Computed values

## Si2TaTi (space group P-6m2), neutral Ta vacancy, 36-atom supercell
PBEsol results
density of states within about 0.4 eV of the Fermi level: 0.540 states/eV per atom

## Hf3ZrCN3 (space group Cm)
r²SCAN results
density of states within about 0.4 eV of the Fermi level: 0.256 states/eV per atom

## C2SiTi (space group P3m1), neutral C vacancy (site 2 of 6), 36-atom supercell
PBE results
remark: doubtful: the moment doesn't fit the electron count, so bands are partly filled on this k-mesh
net spin moment of the cell: 1.809 μB
largest spin moment on one atom: 0.343 μB

## B2Ga3InP6 (space group C2)
PBEsol results
volume: 17 Å³/atom

## defect stannite zinc thiogallate
HSE06+D4 results
calculated band gap: 3.2 eV

## molybdenum mononitride (space group P63/mmc)
LDA results
lattice constant a: 2.816 Å
lattice constant c: 11.24 Å

## NbO8Rb3 (space group I-42m), N on the O site (site 1 of 2), 1 in every 16 substituted
r²SCAN results
calculated widest gap near the Fermi level: 2.105 eV
calculated gap between filled and empty levels: 2.105 eV

## ordered CdCl1.5Br0.5 (space group P3m1), S on the Br site, 1 in every 4 substituted
PBE+D3(BJ) results
net spin moment of the cell: 1 μB
largest spin moment on one atom: 0.451 μB

## Ga3Al2InN6 (space group P31m)
PBEsol results
Vickers hardness (empirical estimate): 15.05 GPa
longitudinal speed of sound in a polycrystal: 7.580 km/s
transverse speed of sound in a polycrystal: 4.259 km/s
elastic Debye temperature: 622.7 K

## Cd2S3Zn (space group P3m1), As on the S site (next to 4 Cd), 1 in every 12 substituted
r2SCANh results
remark: doubtful
calculated widest gap near the Fermi level: 1.031 eV
net spin moment of the cell: 1 μB
largest spin moment on one atom: 0.311 μB

## Si4Ge3C (space group P-43m)
PW91 results
density of states within about 0.4 eV of the Fermi level: 0.092 states/eV per atom

## NbRu3 (space group P4/mmm), Co on the Ru site (site 2 of 2), -1.6% biaxial strain in the (001) plane, 1/24 doping
PBEsol results
substitution energy: -0.1 eV

## ordered W0.5Mo0.5Si2 (space group Cmmm), (010) slab, slab thickness = 7.8 Å
RPBE results
work function: 4.3 eV

## face-centered cubic rhodium, (001) slab, slab thickness = 9.5 Å
PBEsol results
work function: 5.2 eV
lab value: Rh (Fm-3m): work function = 4.9 eV (polycrystal, Richardson fit with A = 100, thermionic emission)

## AgAlF6KRb (space group F-43m)
LDA results
shear modulus (Hill average): 17.66 GPa
Young's modulus (Hill average): 48.83 GPa
Poisson's ratio (Hill average): 0.382
longitudinal speed of sound in a polycrystal: 4.593 km/s
transverse speed of sound in a polycrystal: 2.005 km/s
elastic Debye temperature: 278.9 K

## Ga2AsSb (space group Pmc21), (010) surface, 21.9 Å film
PBE results
ionization energy: 4.4 eV